Calculated properties

PET-OMat-S (machine-learned potential) gives Ti substituting for Zr in ZrMoN2 [P3m1] (1 in 9) a substitution energy of -0.32 eV.

PBE+D3(BJ) predicts that a 2D sheet of hexagonal GaS (2 layers) has a cleavage energy of 0.30 J m⁻².

r²SCAN gives a (110) film of BN (about 9 Å thick) a valence band maximum below the vacuum level of 6.91 eV.

SevenNet-l3i5 (machine-learned potential) gives CaMnFeAs₂ [I4̄m2] (remark: doubtful: it relaxed to a cell whose proportions differ from the given one's by over 8%) an elastic stiffness constant C44 of 22.06 GPa, a νH of 0.341, an aggregate compressional wave velocity VP of 4.353 km s⁻¹, a polycrystalline transverse sound velocity of 2.137 km s⁻¹ and a Debye temperature ΘD from the average sound velocity of 276.7 K.

HSE predicts that N_O (1-fold site) in tetragonal PbTiO₃ [P4mm] (under +0.5% of biaxial strain in the (001) plane, 16.7% N) has a computed E_LUMO − E_HOMO of 0.000 eV.

r²SCAN gives GeSe₂O₆ [P2₁/c] a shortest interatomic distance d_min of 1.716 Å.

PET-MAD-S 1.6+D3(BJ) (machine-learned potential) gives neutral V_Zr (next to 2 S and 4 Se) in ordered ZrSnS₁.₅Se₂.₅ [P1] (24-atom cell, from the pure elements) a ΔEf of 7.39 eV.

SevenNet-0 (machine-learned potential) gives the (10-10) surface of wurtzite CuI [P63mc] (3.6 Å film) a surface energy σ of 0.10 J m⁻².